First-principles data

We ran HSE06+D3 on a free-standing 2D crystal of tetragonal H4NBr (2-layer) and found that its ionization potential is 8.0 eV.

When the (11-20) face of MgLa2NbO6 (space group No. 148) (film thickness 5.7 Å) is calculated with HSE06, the ionization potential is 3.2 eV.

When the (10-10) surface of ZnCN2 (space group R-3m) (9.3 Å film) is calculated with r²SCAN, the ionization potential is 5.1 eV.

We ran PBEsol+D3 on a free-standing 2D crystal of CaPS3 and found that its ionization potential is 6.8 eV.

We ran MS0 on the (110) face of K2MnH6 (space group No. 225) (film thickness 11.4 Å) and found that its ionization potential is 6.2 eV.

We ran LDA on the (100) face of CaInO2Cl (space group No. 12) (film thickness 5.4 Å) and found that its ionization potential is 6.8 eV.

When the (100) face of SiSn (space group No. 53) (4.2-Å-thick slab passivated with hydrogen) is calculated with r²SCAN+rVV10, the ionization potential is 5.1 eV.

We ran HSE12s on the (11-20) face of KBiSSe (space group No. 160) (film thickness 4.2 Å) and found that its ionization potential is 5.0 eV.